Simulation summary

Crystal, System, Method, Remark, Result
"Mg:ZrO₂ in the antipolar Pbca phase, 6.25 cation% Mg, with compensating V_O on 3.12% of O sites", "epitaxially strained to the (111) plane of the polar phase at +2% biaxial strain, in its own lowest-energy orientation, single Zr₃₀Mg₂O₆₂ SQS", r2SCAN+rVV10, not checked against measurements, energy difference ΔE w.r.t. the monoclinic (m) film 8.8 meV per formula unit
HfO₂ over a SiO₂ interfacial layer on Si(110), "Si dangling bond (backed by three Si, a centre of the Pb family) near the interface, 0.6 Å into the Si from interface 4, the lower (110) face of Si against SiO2, total charge 0, reaction: Si• + H2 → Si-H + H", r2SCAN, "one path at one site in one model; the released atom ends up bonded, not free; the same calculation in HSE06 missed its lab check", energy barrier from the initial state to the transition state 0.88 eV; reverse barrier 0.83 eV; ΔE_rxn 0.05 eV
decomposition of adsorbed Co(CO)₃(NO) to adsorbed Co(CO)₂(NO) and CO over Co/Si-terminated CoSi(100) with 13.7 preadsorbed silicon atoms per square nanometer, lateral cell area: 1.17 nm², r2SCAN+rVV10//rev-vdW-DF2, the same calculation in rev-vdW-DF2 missed its lab check on clean surfaces' barriers; an adsorbed state may be short-lived; the slab's lower magnetic state isn't used, Ea from the adsorbed reactant 0.61 eV
the aqueous cleavage of the Sn-O bond of Sn(OH)3-OSn(OH)2CH3 (a cluster model of a tin-oxo resist) by HF with H3O⁺, "3 further explicit waters, etchant at 1 mol/L, its parts already together, an alternative to the lowest path found, a path on which the metal first binds the new group", ωB97M-V/C-PCM//B3LYP-D4, "this method missed its lab check; the metal has fewer neighbors than in many solids, so may react far more easily than its film; the metal may hold too few waters; ωB97M-V's barriers on metals are below measured ones; forms with a further bridge, which can be much lower, were left out", Gibbs free energy barrier at 25 °C (largest rise from the reactants or any preceding minimum) 53.9 kJ/mol